Simulation summary

formula, symmetry, case, theory, remark, result
AgMg2InTe4, I-42m, -, r²SCAN+rVV10, -, E_f -0.67 eV/atom
LuScH2O2, P-4m2, -, DFT-r2SCAN, -, rigidity modulus 85 GPa; Young's modulus (Y) 214 GPa
CaAg4Al8Si, P4mm, (111) surface, DFT-r2SCAN, -, surface energy per unit area 1.12 J/m^2
cubic KTaO3, -, -, DD-RSH-CAM with spin-orbit coupling, -, "calculated smallest vertical gap relative to the band gap E_g, both from DD-RSH-CAM 0.62 eV"
Bi2Co3O9, I23, -, DFT-r2SCAN, -, rigidity modulus 67 GPa; Young's modulus (Y) 165 GPa
Ba7SrBi4Al4O24, P-43m, "wavelength: 580, thickness: 500, diameter: 5, bias: 0, gap: HSE06, bands: semilocal, shift: -0.04", AMSET (on r²SCAN's bands), with an input set by hand, electron mobility in the photodiode 360.2 cm²/Vs; μ_p in the photodiode 9.0 cm²/Vs
Ca4LaBi3O, P4/mmm, -, DFT-r2SCAN, -, mean atomic volume 28.8 Å^3/atom
LaCu3O4, Pm-3n, -, "r²SCAN, from the optical spectrum", -, free-carrier plasma energy 1.34 eV
MgTe2, Pnnm, "temperature: 900, bands: hse06, carriers: electrons, doping: 19", "strained cells' levels (r²SCAN, without spin-orbit coupling)", -, electron deformation potential 1.5 eV
CuAlTeSe, P2221, -, DFT-r2SCAN, -, ε_elec from r2SCAN 7.78
Li2PbMg3O6, C2/m, -, DFT-r2SCAN, -, E_f -2.28 eV/atom
sillenite Bi12TiO20, -, carriers: electrons, DFT-HSE06, -, "minimum vertical separation between the two lowest conduction bands near the CBM (HSE06, up to 5 eV) 0.00 eV"
Y4C3, I-43d, -, DFT-HSE06, -, calculated bandgap 1.15 eV
MgAl3ON3, Pmn21, -, DFT-HSE06, -, magnetization M 0.00 μ_B/atom
HgZnS2, R3m, -, r²SCAN+rVV10, -, bulk modulus B_0 69 GPa
La2YMg2, I4/mmm, -, DFT-PBEsol, -, logarithmic average phonon frequency ω_log 8.5 meV; London penetration depth λ_L in the clean limit 76 nm; clean-limit coherence length 86 nm; spread of SC gap Δ(k) over the FS 90 %; product λ⟨ω²⟩ of EPC constant and mean square phonon frequency 84 meV²